First-principles data

Compound, Space group, Case, Method, Result
Mg5Pd4Fe, P4/mmm, -, r2SCAN, mass per unit volume 6.376 g/cc; mean NN distance 2.733 Å; lattice parameter along the a axis 3.033 Å; unit-cell parameter c 17.08 Å; avg. NN distance at the Fe site (8 neighbors) 2.801 Å
Au7Ni2In2, C2/m, -, r2SCAN, mass per unit volume 14.32 g/cc; mean NN distance 2.672 Å; lattice parameter along the a axis 8.424 Å; b 9.813 Å; unit-cell parameter c 5.388 Å; β angle of the conventional unit cell 116.0 °
Sr3PtAl2InGe2, Amm2, -, r2SCAN, mass per unit volume 6.021 g/cc; mean NN distance 2.903 Å; lattice parameter along the a axis 4.541 Å; b 12.54 Å; unit-cell parameter c 7.479 Å; avg. NN distance at the Ge site (9 neighbors) 3.083 Å
MgCd2Hg2Se5, C2221, -, HSE06, mass per unit volume 6.062 g/cc; mean NN distance 2.638 Å; lattice parameter along the a axis 6.124 Å; b 30.56 Å; unit-cell parameter c 6.120 Å
AgPS3, Immm, -, HSE06, mass per unit volume 2.889 g/cc; mean NN distance 2.162 Å; lattice parameter along the a axis 7.176 Å; b 8.524 Å; unit-cell parameter c 8.833 Å; avg. NN distance at the Ag site (13 neighbors) 3.508 Å
Sc2ZrNiCu2Ga3, Imm2, -, r2SCAN, mass per unit volume 6.691 g/cc; mean NN distance 2.584 Å; lattice parameter along the a axis 6.980 Å; b 11.88 Å; unit-cell parameter c 6.894 Å
Mn6Al2O, P-3m1, -, r2SCAN, mass per unit volume 5.436 g/cc; mean NN distance 2.184 Å; lattice parameter along the a axis 5.607 Å; unit-cell parameter c 4.483 Å; Mn-site bond distance averaged over the first neighbor shell 2.044 Å
Ge3Sn3Se5Te, C2/m, -, r2SCAN, mass per unit volume 5.934 g/cc; mean NN distance 2.904 Å; lattice parameter along the a axis 13.21 Å; b 5.887 Å; unit-cell parameter c 8.330 Å; β angle of the conventional unit cell 108.7 °
La4MgIn3, R-3m, -, PBEsol, mass per unit volume 6.469 g/cc; mean NN distance 3.339 Å; lattice parameter along the a axis 5.515 Å; unit-cell parameter c 27.03 Å; La-site bond distance averaged over the first neighbor shell 3.513 Å
Y2AuIr, Fm-3m, -, PBEsol, mass per unit volume 11.34 g/cc; mean NN distance 2.999 Å; lattice parameter along the a axis 6.926 Å; avg. NN distance at the Ir site (8 neighbors) 2.999 Å
Hf2WCr2Mo, C2/m, -, r2SCAN, mass per unit volume 12.57 g/cc; mean NN distance 2.711 Å; lattice parameter along the a axis 8.950 Å; b 5.115 Å; unit-cell parameter c 5.273 Å; β angle of the conventional unit cell 125.8 °
Cr3Si-type V3Ni, -, +1.2% biaxial strain in the (001) plane, r2SCAN, mass per unit volume 6.911 g/cc; mean NN distance 2.394 Å; shortest V–X distance (X in the first shell) 2.304 Å; distance from V to its farthest first-shell neighbor 2.869 Å; strain along the (001) plane normal -0.720 %
Mg3HgTi4N8, P1, -, r2SCAN, mass per unit volume 4.645 g/cc; mean NN distance 1.975 Å; lattice parameter along the a axis 5.294 Å; b 5.775 Å; unit-cell parameter c 6.748 Å; avg. NN distance at the Hg site (4 neighbors) 2.295 Å
Lu2SSe2, Imm2, -, HSE06, mass per unit volume 6.637 g/cc; mean NN distance 2.730 Å
C7F9N, Fdd2, -, r²SCAN+D3(BJ), mass per unit volume 2.115 g/cc; mean NN distance 1.329 Å; lattice parameter along the a axis 15.25 Å; b 15.81 Å; unit-cell parameter c 7.009 Å; F-site bond distance averaged over the first neighbor shell 1.334 Å
Hf2CoNiSi2Ge2, P1, P1 order with 38% unlike pairs, r2SCAN, mass per unit volume 9.672 g/cc; mean NN distance 2.441 Å; lattice parameter along the a axis 6.283 Å; b 6.552 Å; unit-cell parameter c 6.566 Å